Compound & System & Functional & Ni-C distance (breaking bond) [angstrom] & Ni-C Mayer bond order (breaking bond) & Si-Cl distance (breaking bond) [angstrom] & Si-Cl Mayer bond order (breaking bond) & Interatomic distance R(Ni-Cl) of the incipient bond [angstrom] & Mayer bond order of the developing nickel–chlorine bond \\
\hline
transition state of the gas-phase ligand exchange Ni(CH2CHCH2)Cp + SiCl4 → NiCpCl + SiCl3CH2CHCH2 & triplet channel & ωB97X-D3(BJ) & 2.02 & 0.97 & 2.08 & 1.03 & 2.56 & 0.27 \\